Calculated properties

rhombohedral iron monoaluminide (space group R-3m) was studied in DFT (PBEsol), where its resistivity times mean free path, ρλ (mean over directions) equals 5.938 10⁻¹⁶ Ω m², its resistivity times mean free path, ρλ (in the basal plane) equals 5.925 10⁻¹⁶ Ω m² and its resistivity times mean free path, ρλ (along c) equals 5.964 10⁻¹⁶ Ω m².
Within DFT (PBE), CuAu-I-type MnPt is found to have a resistivity times mean free path, ρλ (mean over directions) of 11.74 10⁻¹⁶ Ω m², a resistivity times mean free path, ρλ (in the basal plane) of 17.46 10⁻¹⁶ Ω m² and a resistivity times mean free path, ρλ (along c) of 7.089 10⁻¹⁶ Ω m².
L10 CoPd was studied in DFT (PBE), where its resistivity times mean free path, ρλ (mean over directions) equals 6.356 10⁻¹⁶ Ω m², its resistivity times mean free path, ρλ (in the basal plane) equals 6.346 10⁻¹⁶ Ω m², its resistivity times mean free path, ρλ (along c) equals 6.378 10⁻¹⁶ Ω m² and its energy of mixing from Pd and Co in the Fm-3m structure equals 63.02 meV/atom.